Simulation summary

Calculations on the gas-phase dissociative electron attachment e⁻ + AlCl2(hfac) → AlCl2⁻ + hfac (hfac: hexafluoroacetylacetonato) with PBE0-D3(BJ)//ωB97X-D3(BJ) (remark: not checked against measurements) yield a thermochemical threshold energy at 0 K of 3.53 eV. Calculations on the reaction CH2CHCHCHCHCHCC* → CHCHCHCC* + CH2CHCH* on Cu(111) with harmonic transition-state theory on r²SCAN+rVV10//rev-vdW-DF2 (remark: the same calculation in rev-vdW-DF2 missed its lab check on barriers) yield a log10 of the forward rate constant in s⁻¹ (200 °C) of -2.8, a log10 of the forward rate constant in s⁻¹ (300 °C) of -0.1, a log10 of the forward rate constant in s⁻¹ (400 °C) of 1.8 and a log10 of the backward rate constant in s⁻¹ (300 °C, per site at unit coverages) of 9.0. With r2SCAN, we obtain for interstitial O in amorphous InGaZnO4 of low density (5.53 g/cm³) (at a site where it rests at charge 0 as a peroxide ion, with O bonded to Zn at 2.00 Å, In at 2.12 Å, Zn at 2.35 Å, In at 2.64 Å, and O bonded to In at 2.09 Å) (remark: a learned potential made the glass; not checked against measurements, and a related check on crystals missed; the RPA puts such levels lower in energy; one site in one model) a transition level below conduction band (0/-2) of 1.33 eV. Calculations on a V_Ga + 2H complex near the amorphous HfO2/amorphous InGa3Zn2O8 interface (distance from interface 1 into the amorphous InGa3Zn2O8: 3.0 Å) with r2SCAN (remark: one site in one model; the defect moves or rebonds away from this site; includes a wider rearrangement of the stack; the passivant doesn't stay bonded at the defect; an unsure charge correction; not checked against measurements) yield a binding energy (positive if bound) relative to 2 free H atoms (charge +2 before and after) of 9.87 eV, a binding energy (positive if bound) relative to 2 free H atoms (charge +1 before and after) of 8.94 eV and a binding energy (positive if bound) relative to 2 free H atoms (Fermi level at the VBM of amorphous InGa3Zn2O8) of 9.87 eV. Calculations on F bound to the N vacancy in cubic N1 W1 (Pm-3m, no. 221) (F coordinated by 4 W and 8 N, vacancy formation energy included, F from HF releasing H2, removed N referenced to elemental N) with RPBE on rescaled r²SCAN geometries (remark: not checked against measurements) yield a solution energy (without zero-point energy) of 1.47 eV and a solution energy (with zero-point energy from r2SCAN) of 1.42 eV. With ωB97M-V/SMD//B3LYP-D4 with 12 explicit outer waters, we obtain for the aqueous half-reaction [Cu(C3H2O4)2(H2O)]²⁻ + e⁻ ⇌ [Cu(C3H2O4)2(H2O)]³⁻ (ligand, in any protonation state: malonate) (remark: the method's mean absolute error on like measurements is 0.19 V) a standard reduction potential vs SHE of -0.38 V. Calculations on the reaction RuO4 → RuO3* + O* at a full inhibitor layer of bis(dimethylamino)dimethylsilane (bound by SiMe2(NMe2)2 → SiC6H17N2* + ½ H2; 1.9 per nm²) on Ru(0001) (clean surface) (1.57 nm² supercell) with r²SCAN+rVV10 (remark: not checked against measurements; from a constrained structure, not a true saddle; the inhibitors move aside, over an unknown barrier) yield a transition-state energy (relative to the separated reactants) of -4.30 eV and a shift of the transition-state energy by the inhibitor (inhibited less uninhibited surface, each at its best site) of 0.96 eV. With r²SCAN+rVV10, we obtain for hexagonal wurtzite AlN (cell relaxed to zero stress) a lattice constant a of 3.104 Å and a lattice constant c of 4.973 Å. With r²SCAN+rVV10, we obtain for the reaction AsH3(g) → AsH2* + H* (dissociative adsorption) at two bonded surface atoms (bare Si and bare Si) on Si(110) surface with its remaining dangling bonds terminated by H (1.25 nm² surface cell) (remark: not checked against measurements) an adsorption energy before reaction (negative if bound) of -0.83 eV and a reaction energy (from the separated reactants to the product) of -2.57 eV. Calculations on an O atom (neighbours Ga at 1.83 Å (which has 4 O), Ga at 1.88 Å (4 O), In at 2.09 Å (4 O); 2.98 Å from the defect) at an O vacancy (charge +1; the missing O was bonded to 1 In and 2 Ga; nearest metals Ga at 1.8 Å, In at 2.0 Å, Ga at 2.5 Å, Ga at 3.4 Å and Ga at 3.5 Å) in a-InGaO (In:Ga = 1:5) with LAK on r²SCAN geometries (remark: not checked against measurements; a learned potential made the glass) yield an isotropic ¹⁷O hyperfine coupling of -75.0 MHz, a principal ¹⁷O hyperfine value (smallest in size) of -64.0 MHz, a principal ¹⁷O hyperfine value (middle in size) of -65.0 MHz and a principal ¹⁷O hyperfine value (largest in size) of -96.0 MHz. With HSE06-D3(BJ)//r²SCAN+rVV10, we obtain for the etch step (*O)Si(OH)3 + H2O(g) → *OH + Si(OH)4(g) (H2O breaking the last Si-O back bond; once the site has reacted with 1 H2O) on amorphous SiO2 with 4.1 OH per nm² (at a site where one Si atom starts bonded to O at 1.61, O at 1.62, O at 1.63, O at 1.64 Å, 1.45 nm² cell) (remark: not checked against measurements; one patch of a glass that a learned potential made; one site of one small amorphous model; the surface is metastable, as it has a lower form) an adsorption energy before reaction (negative if bound) of -0.74 eV, a reaction energy (from the separated reactants to the separated products) of 0.90 eV, a reaction energy (from the separated reactants to the separated products, at the best site found) of 0.77 eV, a reaction energy (from the separated reactants to the adsorbed products, before desorption) of -0.38 eV and a desorption energy of the gaseous product of 1.28 eV. Calculations on Zr(NEtMe)4 adsorbed on bare TiN(100) (intact molecule, surface coverage 0.56 nm^-2) with rev-vdW-DF2 (remark: the same calculation in r2SCAN+rVV10 missed its lab check) yield an adsorption energy (negative if bound) of -2.44 eV.